Computed values

amorphous Si3N4 slab bearing 4.3 NH2 and 4.3 NH per square nanometer of surface, etch step (*N)3Si(NH2) + HF(g) + NH3(g) → (*N)2SiF(NH2) + *NH + NH3(g) (HF breaking the Si-N back bond, with NH3 as the proton's relay), at the Si atom initially coordinated to four N atoms at 1.72, 1.75, 1.77 and 1.77 Å, breaking the 1.77 Å bond, 1.16 nm² supercell by rev-vdW-DF2//r2SCAN+rVV10 (remark: not checked against measurements; one patch of a glass that a learned potential made; one site of one small amorphous model; the surface is metastable, as it has a lower form) => simultaneous adsorption energy of both reactant molecules (below zero when bound) -1.34 eV
hydroxylated α-cristobalite SiO2(101) (4.9 OH/nm², single silanols), etch step (*O)3SiBr + HF(g) + H2O(g) → (*O)3SiF + HBr(g) + H2O(g) (HF replacing Br, with H2O as the proton's relay), cell area 1.63 nm² by rev-vdW-DF2//r2SCAN+rVV10 (remark: not checked against measurements) => simultaneous adsorption energy of both reactant molecules (below zero when bound) -1.31 eV, reaction energy from separated reactants to separated products -0.51 eV, E(adsorbed products) − E(separated reactants) -1.33 eV, ΔE_des for removal of both gas-phase products 0.83 eV
Si(111):H (1 H per top Si), etch step (*Si)Si(OH)3 + H2O(g) + NH3(g) → *SiH + NH3(g) + Si(OH)4(g) (H2O breaking the last Si-Si back bond, with NH3 as the proton's relay; once the site has reacted with 2 H2O), cell area 1.15 nm² by r2SCAN+rVV10 (remark: not checked against measurements) => simultaneous adsorption energy of both reactant molecules (below zero when bound) -1.08 eV